First-principles data

- MnRhS$_{4}$ (space group P2$_{1}$/c, monoclinic): r²SCAN mean Mn Bader volume 9.2 Å³, mean Rh Bader volume 13.8 Å³, mean S Bader volume 15.6 Å³
- SrPtIn$_{2}$ (space group Cmcm, orthorhombic): r²SCAN mean Sr Bader volume 19.5 Å³, mean Pt Bader volume 28.1 Å³, mean In Bader volume 25.4 Å³
- ZrTi$_{2}$AuC (space group P4/mmm, tetragonal): r²SCAN mean Zr Bader volume 13.2 Å³, mean Ti Bader volume 10.6 Å³, mean Au Bader volume 30.6 Å³, mean C Bader volume 13.7 Å³
- MgCu$_{4}$P$_{3}$ (space group P4/mmm, tetragonal): r²SCAN mean Mg Bader volume 6.2 Å³, mean Cu Bader volume 12.4 Å³, mean P Bader volume 19.0 Å³
- Mn$_{2}$Co$_{4}$Sn$_{2}$C (space group I4/mmm, tetragonal): r²SCAN mean Mn Bader volume 10.9 Å³, mean Co Bader volume 12.0 Å³, mean Sn Bader volume 17.1 Å³, mean C Bader volume 8.9 Å³
- C$_{18}$H$_{18}$N$_{2}$O$_{8}$ (space group P$\bar{1}$, triclinic): r2SCAN+rVV10 mean C Bader volume 8.3 Å³, mean H Bader volume 4.8 Å³, mean O Bader volume 16.9 Å³, mean N Bader volume 14.4 Å³
- C5H16N2O11S2U (space group P-1): r2SCAN+rVV10 mean N Bader volume 9.3 Å³, mean H Bader volume 4.4 Å³, mean U Bader volume 14.4 Å³, mean C Bader volume 8.0 Å³, mean O Bader volume 15.6 Å³, mean S Bader volume 3.4 Å³
- Ca$_{3}$Pd$_{2}$Au$_{9}$ (space group Immm, orthorhombic): r²SCAN mean Ca Bader volume 13.6 Å³, mean Pd Bader volume 17.8 Å³, mean Au Bader volume 23.2 Å³
- CsBa$_{2}$Mn$_{2}$F$_{11}$ (space group I4/mmm, tetragonal): r2SCAN+U mean Cs Bader volume 37.4 Å³, mean Ba Bader volume 22.6 Å³, mean Mn Bader volume 7.5 Å³, mean F Bader volume 15.0 Å³
- Ba$_{4}$InO (space group I4$_{1}$/a, tetragonal): r²SCAN mean Ba Bader volume 41.6 Å³, mean In Bader volume 80.2 Å³, mean O Bader volume 20.6 Å³
- Sc$_{6}$CSb$_{2}$ (space group Fm$\bar{3}$m, cubic): r²SCAN mean Sc Bader volume 14.4 Å³, mean C Bader volume 17.4 Å³, mean Sb Bader volume 39.8 Å³
- Bi$_{2}$MnRhO$_{8}$ (space group Cmmm, orthorhombic): r²SCAN mean Bi Bader volume 13.5 Å³, mean Mn Bader volume 7.3 Å³, mean Rh Bader volume 12.3 Å³, mean O Bader volume 12.4 Å³
- TiTeSe4 (space group P2/m): r2SCAN+rVV10 mean Ti Bader volume 9.9 Å³, mean Te Bader volume 21.1 Å³, mean Se Bader volume 30.0 Å³
- AcRu$_{2}$Si$_{2}$ (space group I4/mmm, tetragonal): r²SCAN mean Ac Bader volume 23.6 Å³, mean Ru Bader volume 19.9 Å³, mean Si Bader volume 15.8 Å³
- Zn$_{3}$Sb$_{4}$O$_{6}$F$_{6}$ (space group I$\bar{4}$3m, cubic): r²SCAN mean Zn Bader volume 8.3 Å³, mean Sb Bader volume 20.2 Å³, mean O Bader volume 13.9 Å³, mean F Bader volume 13.8 Å³
- Ra$_{4}$CaSe$_{5}$ (space group R$\bar{3}$m, rhombohedral): r2SCAN+rVV10 mean Ra Bader volume 32.7 Å³, mean Ca Bader volume 15.5 Å³, mean Se Bader volume 43.7 Å³
- LaPd$_{4}$Pt$_{2}$ (space group I4/mmm, tetragonal): r²SCAN mean La Bader volume 19.1 Å³, mean Pd Bader volume 16.8 Å³, mean Pt Bader volume 18.2 Å³
- La$_{3}$AuSiSe$_{7}$ (space group P6$_{3}$, hexagonal): r2SCAN+rVV10 mean La Bader volume 21.6 Å³, mean Au Bader volume 21.7 Å³, mean Si Bader volume 7.9 Å³, mean Se Bader volume 30.5 Å³
- Ga$_{3}$ZrCl$_{7}$ (space group Cm, monoclinic): r2SCAN+rVV10 mean Ga Bader volume 24.4 Å³, mean Zr Bader volume 11.7 Å³, mean Cl Bader volume 30.0 Å³
- YAuBi$_{2}$ (space group P4/nmm, tetragonal): r2SCAN+rVV10 mean Y Bader volume 16.8 Å³, mean Au Bader volume 24.0 Å³, mean Bi Bader volume 30.9 Å³
- LaInAl (space group Pnma, orthorhombic): r²SCAN mean La Bader volume 25.4 Å³, mean In Bader volume 30.8 Å³, mean Al Bader volume 22.3 Å³
- CoIr$_{3}$Ga$_{4}$ (space group I4/mmm, tetragonal): r²SCAN mean Co Bader volume 11.6 Å³, mean Ir Bader volume 18.4 Å³, mean Ga Bader volume 10.2 Å³
- TiWCr (space group I4mm, tetragonal): r²SCAN mean Ti Bader volume 10.3 Å³, mean W Bader volume 19.9 Å³, mean Cr Bader volume 13.3 Å³
- BaZn2Sn2 (space group P4/nmm): r²SCAN mean Ba Bader volume 27.6 Å³, mean Zn Bader volume 19.5 Å³, mean Sn Bader volume 30.7 Å³
- MnPd$_{6}$Au$_{12}$ (space group R$\bar{3}$, rhombohedral): r²SCAN mean Mn Bader volume 9.9 Å³, mean Pd Bader volume 15.3 Å³, mean Au Bader volume 18.5 Å³
- K$_{3}$Sm(PO$_{4}$)$_{2}$ (space group P2$_{1}$/m, monoclinic): r²SCAN mean K Bader volume 18.0 Å³, mean Sm Bader volume 15.1 Å³, mean P Bader volume 2.8 Å³, mean O Bader volume 15.4 Å³
- SrCaV(PO$_{4}$)$_{2}$ (space group P$\bar{1}$, triclinic): r2SCAN+U mean Sr Bader volume 17.3 Å³, mean Ca Bader volume 11.7 Å³, mean V Bader volume 10.7 Å³, mean P Bader volume 2.8 Å³, mean O Bader volume 15.0 Å³
- SrNb(PO4)2 (space group C2/m): r²SCAN mean Sr Bader volume 17.9 Å³, mean Nb Bader volume 10.5 Å³, mean P Bader volume 2.8 Å³, mean O Bader volume 16.0 Å³
- Hf$_{2}$PdSb$_{3}$ (space group P$\bar{4}$m2, tetragonal): r²SCAN mean Hf Bader volume 15.1 Å³, mean Pd Bader volume 20.2 Å³, mean Sb Bader volume 27.4 Å³
- Y3Rh2AuZn3 (space group P-62m): r²SCAN mean Y Bader volume 15.2 Å³, mean Rh Bader volume 25.8 Å³, mean Au Bader volume 25.5 Å³, mean Zn Bader volume 17.1 Å³
- MgNi$_{2}$O$_{4}$ (space group I4$_{1}$/amd, tetragonal): r2SCAN+U mean Mg Bader volume 5.2 Å³, mean Ni Bader volume 7.5 Å³, mean O Bader volume 12.4 Å³
- Ra$_{2}$Mg$_{3}$H$_{10}$ (space group C2/m, monoclinic): r²SCAN mean Ra Bader volume 29.4 Å³, mean Mg Bader volume 5.9 Å³, mean H Bader volume 12.5 Å³